1. K3AsSe4 (R3c, No. 161): r2SCAN+rVV10 formation energy -0.97 eV per atom